DFT results

Within r2SCAN+U, orthorhombic BiMnInO5 (Pbam) is found to have a MFP above which phonons contribute half of κL at 300 K from the Boltzmann transport equation with r²SCAN+U of 47.0 nm and a 4-phonon to total scattering rate ratio τ_4ph⁻¹/τ_tot⁻¹ for heat-carrying modes (phonon BTE, r2SCAN+U, 300 K) of 7.9 %.

Within Meep, on r2SCAN, orthorhombic Nb4Cr2Si5 (Ibam) is found to have an ER of the wire-grid polarizer (WGP) at 365 nm of 36.7 dB and an optical transmission through the wire-grid polarizer (WGP) at 365 nm of 64 %.

Within r2SCAN+rVV10, the (001) surface of La4Bi3Te (I4/mmm) is found to have an E_surf of 0.64 J m-2.

When YAl3(BO3)4 (R32) is measured, the density is 3.7 g/cm³. Within r²SCAN, YAB (YAl3(BO3)4) is found to have a density of 3.74 g/cc, a decomposition energy (negative if stable) of -19 meV atom⁻¹ and an energy of cohesion of 6.77 eV per atom.

Within AMSET without the carriers' screening of phonons (r2SCAN's bands fitted to HSE06's, with spin-orbit coupling), Ba3(CO3)Cl4 (Pnma) is found to have a ratio of POP to total scattering rate for holes in the pristine crystal at T = 900 K of 98 %, a p-type power factor anisotropy at 900 K (AMSET, best-axis peak over worst-axis value at the same doping) of 28.0, a maximum p-type power factor along the best axis at 900 K from AMSET of 0.6 μW/(cm K²), an electrical conductivity σ computed with AMSET for 10¹⁹ cm⁻³ hole doping at 900 K of 0.00 S/cm and an AMSET-calculated mobility at 900 K for a hole concentration of 10¹⁹ cm⁻³ of 0.0 cm2/V·s.

Within r²SCAN, trigonal BaNiOsO6 (P312) is found to have a density of 6.11 g/cc, a decomposition energy (negative if stable) of 26 meV atom⁻¹, an energy of cohesion of 5.13 eV per atom and a N(EF) of 0.03 per eV per atom.

Within HSE06, tetragonal KAlTe2 (I4/mcm) is found to have a computed Eg of 2.48 eV.

Within r2SCAN+DMFT at 600 K with a fixed double counting, hexagonal Co3Ni (P63/mmc) is found to have a change in resistivity ρ on lowering the assumed scattering rate from Γ to Γ/10 of 26 % and an electronic thermal conductivity κe in the paramagnetic state at 600 K from DMFT of 34.5 W/(m·K).